With r2SCAN+rVV10, we obtain for KRaVS4 (space group P21/m) a volume of 28.4 Å³/atom.